DFT results

- cubic BaTe(100)/zircon-type CaCrO$_{4}$(101) stack: r2SCAN+rVV10 work of separation 0.515 J/m², shortest interfacial contact distance 2.83 angstrom, interface dipole barrier 0.978 eV
- CrCl$_{3}$ homobilayer (parent space group 12): r2SCAN+rVV10 work of separation 0.196 J/m², interfacial shear stiffness 9.69 GPa/nm, van der Waals gap (nucleus to nucleus) 3.11 angstrom
- Fm-3m Al(111) on P63/mmc Ti3AlC2(0001): r2SCAN+rVV10 work of separation 3.64 J/m², shortest interfacial contact distance 2.68 angstrom, Φ(Al) − Φ(Ti$_{3}$AlC$_{2}$) -0.712 eV
- bcc Na(100)/cubic TiN(100) stack: r2SCAN+rVV10 work of separation 0.563 J/m², shortest interfacial contact distance 2.49 angstrom, Φ(Na) − Φ(TiN) -0.118 eV
- hexagonal SrCuAs(10$\bar{1}$0)/tetragonal InGaP$_{2}$(100) [zincblende (110)] stack: r2SCAN+rVV10 work of separation 0.769 J/m², shortest interfacial contact distance 2.21 angstrom, interface dipole barrier -1.14 eV
- cubic LaB$_{6}$(111)/hexagonal InGaO$_{3}$(0001) stack: r2SCAN+rVV10 (remark: this method failed a lab check: work of separation) work of separation 1.31 J/m²
- cubic YZn(100)/cubic LaMg(100) stack: r2SCAN+rVV10 work of separation 2.16 J/m², shortest interfacial contact distance 2.94 angstrom, Φ(YZn) − Φ(LaMg) 1.83 eV
- tetragonal Mo$_{2}$B(101)/orthorhombic V$_{6}$Si$_{5}$(011) stack: r2SCAN+rVV10 work of separation 4.82 J/m², shortest interfacial contact distance 2.22 angstrom, Φ(Mo$_{2}$B) − Φ(V$_{6}$Si$_{5}$) -0.401 eV